- non-crystalline In-Zn oxide of metal composition In:Zn = 1:5, O atom (neighbours Zn at 1.89 Å (which has 4 O), Zn at 1.93 Å (4 O), In at 2.09 Å (5 O); 3.3 Å from the defect) at an O vacancy (charge +1; the missing O was bonded to 3 In; nearest metals In at 2.0 Å, In at 2.0 Å, In at 2.2 Å, Zn at 3.2 Å and Zn at 3.2 Å): HSE06 on r2SCAN geometries (remark: a learned potential made the glass; it may ionize in a larger cell; this form is never the stable one in HSE06) l = 0 component of the spin population in the atom's PAW augmentation sphere 0.004 electrons, on-site p spin magnetisation within the PAW radius 0.057 electrons
- amorphous Ga-Zn oxide (Ga:Zn = 1:5), Zn atom (neighbours O at 1.89, 1.91 and 1.92 Å; H at 1.83 Å; nearest metal Zn at 2.69 Å; 1.83 Å from the defect) at interstitial H (charge 0; as H on metal; nearest metals Zn at 1.8 Å, Zn at 1.8 Å, Zn at 2.6 Å, Zn at 2.7 Å and Zn at 3.1 Å): LAK on r2SCAN geometries (remark: a learned potential made the glass; the structure isn't a minimum in HSE06; this form is never the stable one in HSE06) l = 0 component of the spin population in the atom's PAW augmentation sphere -0.007 electrons, on-site p spin magnetisation within the PAW radius 0.008 electrons, d spin density integrated over the atom's PAW sphere 0.040 electrons
- non-crystalline In-Zn oxide of metal composition In:Zn = 1:2, O atom (neighbours Zn at 2.07 Å (which has 4 O), In at 2.09 Å (4 O), In at 2.13 Å (5 O), In at 2.64 Å (5 O); 2.39 Å from the defect) at an O vacancy (charge +1; the missing O was bonded to 2 In and 1 Zn; nearest metals Zn at 1.7 Å, In at 1.8 Å, In at 2.3 Å, In at 3.3 Å and Zn at 3.6 Å): DFT (r2SCAN) (remark: a learned potential made the glass; this form is never the stable one in HSE06) l = 0 component of the spin population in the atom's PAW augmentation sphere 0.005 electrons, on-site p spin magnetisation within the PAW radius 0.047 electrons
- amorphous In-Ga-Zn oxide (In:Ga:Zn = 4:1:1), In atom (neighbours O at 2.04, 2.08, 2.15, 2.17 and 2.19 Å; nearest metal Ga at 2.99 Å; 4.38 Å from the defect) at an O vacancy holding one H (charge 0; as H on metal; the missing O was bonded to 2 In, 1 Ga and 1 Zn; nearest metals Zn at 1.9 Å, In at 1.9 Å, Zn at 2.7 Å, In at 2.7 Å and In at 3.5 Å): HSE06 on r2SCAN geometries (remark: a learned potential made the glass; it may ionize in a larger cell; this form is never the stable one in HSE06) l = 0 component of the spin population in the atom's PAW augmentation sphere 0.002 electrons, on-site p spin magnetisation within the PAW radius 0.001 electrons, d spin density integrated over the atom's PAW sphere 0.000 electrons
- amorphous mixed oxide of indium, gallium and zinc in the atomic proportions 1:3:6, Zn atom (neighbours O at 1.88, 1.94 and 2.04 Å; nearest metal Ga at 3.00 Å; 1.89 Å from the defect) with the most spin in its sphere at an O vacancy (charge +1; the missing O was bonded to 4 Zn; nearest metals Zn at 1.9 Å, Zn at 2.0 Å, Zn at 2.3 Å, Zn at 2.5 Å and Zn at 2.6 Å): DFT (r2SCAN) (remark: a learned potential made the glass; it may ionize in a larger cell; this form is never the stable one in HSE06) l = 0 component of the spin population in the atom's PAW augmentation sphere 0.038 electrons, on-site p spin magnetisation within the PAW radius 0.037 electrons, d spin density integrated over the atom's PAW sphere 0.013 electrons
- amorphous Ga2O3, H atom (neighbours Ga at 1.77 Å (which has 4 O), Ga at 1.94 Å (4 O); nearest O at 1.54 and 2.28 Å) at interstitial H (charge 0; as H on metal; nearest metals Ga at 1.8 Å, Ga at 1.9 Å, Ga at 2.4 Å, Ga at 2.9 Å and Ga at 3.0 Å): LAK on r2SCAN geometries (remark: a learned potential made the glass; the structure isn't a minimum in HSE06; this form is never the stable one in HSE06) l = 0 component of the spin population in the atom's PAW augmentation sphere 0.217 electrons
- InGaZnO4 (amorphous, low density, 5.53 g/cm³), In atom (neighbours O at 2.05, 2.08, 2.11, 2.16 and 2.22 Å; nearest metal Ga at 3.00 Å; 5.55 Å from the defect) at an O vacancy (charge +1; the missing O was bonded to 2 In and 1 Ga; nearest metals In at 2.0 Å, In at 2.2 Å, Ga at 2.8 Å, Zn at 3.8 Å and Zn at 4.0 Å): LAK on r2SCAN geometries (remark: a learned potential made the glass; this form is never the stable one in HSE06) l = 0 component of the spin population in the atom's PAW augmentation sphere 0.001 electrons, on-site p spin magnetisation within the PAW radius 0.001 electrons, d spin density integrated over the atom's PAW sphere 0.001 electrons
- non-crystalline Ga-Zn oxide of metal composition Ga:Zn = 2:1, Ga atom (neighbours O at 1.83, 1.86 and 1.88 Å; nearest metal Ga at 3.12 Å; 1.86 Å from the defect) with the most spin in its sphere at an O vacancy (charge +1; the missing O was bonded to 3 Ga; nearest metals Ga at 1.9 Å, Ga at 2.1 Å, Ga at 2.4 Å, Ga at 2.8 Å and Zn at 3.1 Å): DFT (r2SCAN) (remark: a learned potential made the glass; this form is never the stable one in HSE06) l = 0 component of the spin population in the atom's PAW augmentation sphere 0.092 electrons, on-site p spin magnetisation within the PAW radius 0.091 electrons, d spin density integrated over the atom's PAW sphere 0.009 electrons
- amorphous In-Zn oxide (In:Zn = 2:1), O atom (neighbours In at 2.19 Å (which has 6 O), Zn at 2.21 Å (4 O), In at 2.24 Å (5 O), In at 2.27 Å (6 O), In at 2.41 Å (4 O); 2.98 Å from the defect) at an O vacancy (charge +1; the missing O was bonded to 3 In and 1 Zn; nearest metals In at 1.8 Å, In at 2.2 Å, Zn at 2.2 Å, In at 2.8 Å and In at 3.6 Å): DFT (r2SCAN) (remark: a learned potential made the glass; it may ionize in a larger cell; this form is never the stable one in HSE06) l = 0 component of the spin population in the atom's PAW augmentation sphere 0.008 electrons, on-site p spin magnetisation within the PAW radius 0.056 electrons
- amorphous mixed oxide of indium, gallium and zinc in the atomic proportions 2:1:2, O atom (neighbours Zn at 1.90 Å (which has 3 O), In at 2.21 Å (4 O), In at 2.27 Å (4 O), In at 2.37 Å (6 O); 2.87 Å from the defect) at an O vacancy (charge +1; the missing O was bonded to 1 In and 3 Zn; nearest metals In at 2.2 Å, Zn at 2.2 Å, Zn at 2.3 Å, Zn at 2.5 Å and Zn at 3.7 Å): HSE06 on r2SCAN geometries (remark: a learned potential made the glass; it may ionize in a larger cell; this form is never the stable one in HSE06) l = 0 component of the spin population in the atom's PAW augmentation sphere 0.012 electrons, on-site p spin magnetisation within the PAW radius 0.055 electrons
- amorphous mixed oxide of indium, gallium and zinc in the atomic proportions 5:1:6, In atom (neighbours O at 2.13, 2.15, 2.16, 2.23, 2.30 and 2.35 Å; nearest metal Zn at 3.01 Å; 4.98 Å from the defect) at an O vacancy (charge +1; the missing O was bonded to 2 In and 2 Zn; nearest metals In at 1.7 Å, In at 2.1 Å, Zn at 2.4 Å, Zn at 2.7 Å and Zn at 2.9 Å): HSE06 on r2SCAN geometries (remark: a learned potential made the glass; it may ionize in a larger cell; this form is never the stable one in HSE06) l = 0 component of the spin population in the atom's PAW augmentation sphere 0.002 electrons, on-site p spin magnetisation within the PAW radius 0.001 electrons, d spin density integrated over the atom's PAW sphere 0.001 electrons
- amorphous Ga-Zn oxide (Ga:Zn = 5:1), Ga atom (neighbours O at 1.88, 1.88, 2.03 and 2.06 Å; nearest metal Ga at 2.85 Å; 2.18 Å from the defect) with the most spin in its sphere at an O vacancy holding two H (charge +1; as one H on metal and a hydroxyl; the missing O was bonded to 3 Ga; nearest metals Ga at 1.8 Å, Ga at 1.9 Å, Ga at 2.3 Å, Zn at 2.8 Å and Ga at 3.0 Å): LAK on r2SCAN geometries (remark: a learned potential made the glass; this form is never the stable one in HSE06) l = 0 component of the spin population in the atom's PAW augmentation sphere 0.150 electrons, on-site p spin magnetisation within the PAW radius 0.107 electrons, d spin density integrated over the atom's PAW sphere 0.004 electrons
- amorphous Ga-Zn oxide (Ga:Zn = 1:2), H atom (neighbours Zn at 1.68 Å (which has 3 O), Zn at 1.85 Å (4 O); nearest O at 2.51 and 2.54 Å) with the most spin in its sphere at interstitial H (charge 0; as H on metal; nearest metals Zn at 1.7 Å, Zn at 1.9 Å, Ga at 2.9 Å, Zn at 3.6 Å and Ga at 3.7 Å): LAK on r2SCAN geometries (remark: a learned potential made the glass; the structure isn't a minimum in HSE06; this form is never the stable one in HSE06) l = 0 component of the spin population in the atom's PAW augmentation sphere 0.165 electrons
- amorphous mixed oxide of indium, gallium and zinc in the atomic proportions 1:1:4, Zn atom (neighbours O at 1.92, 1.93, 2.02 and 2.04 Å; nearest metal Ga at 2.88 Å; 2.36 Å from the defect) at interstitial H (charge 0; as H on metal; nearest metals Zn at 1.8 Å, Zn at 2.1 Å, Ga at 2.4 Å, Zn at 2.4 Å and Zn at 2.9 Å): HSE06 on r2SCAN geometries (remark: a learned potential made the glass; this form is never the stable one in HSE06) l = 0 component of the spin population in the atom's PAW augmentation sphere -0.003 electrons, on-site p spin magnetisation within the PAW radius -0.003 electrons, d spin density integrated over the atom's PAW sphere 0.003 electrons
- amorphous In-Ga oxide (In:Ga = 1:1), O atom (neighbours Ga at 1.87 Å (which has 4 O), In at 2.10 Å (6 O), In at 2.11 Å (6 O); H at 2.11 Å; 2.11 Å from the defect) at interstitial H (charge 0; as H on metal; nearest metals Ga at 1.9 Å, Ga at 2.5 Å, In at 2.7 Å, Ga at 2.7 Å and In at 2.7 Å): HSE06 on r2SCAN geometries (remark: a learned potential made the glass; this form is never the stable one in HSE06) l = 0 component of the spin population in the atom's PAW augmentation sphere 0.005 electrons, on-site p spin magnetisation within the PAW radius 0.145 electrons
- amorphous In-Zn oxide (In:Zn = 1:1), In atom (neighbours O at 2.11, 2.14, 2.18, 2.23 and 2.32 Å; nearest metal Zn at 3.03 Å; 4.65 Å from the defect) at an O vacancy (charge +1; the missing O was bonded to 2 In and 1 Zn; nearest metals In at 1.9 Å, In at 2.0 Å, Zn at 2.1 Å, Zn at 3.4 Å and Zn at 3.4 Å): DFT (r2SCAN) (remark: a learned potential made the glass; it may ionize in a larger cell; this form is never the stable one in HSE06) l = 0 component of the spin population in the atom's PAW augmentation sphere 0.005 electrons, on-site p spin magnetisation within the PAW radius 0.003 electrons, d spin density integrated over the atom's PAW sphere 0.000 electrons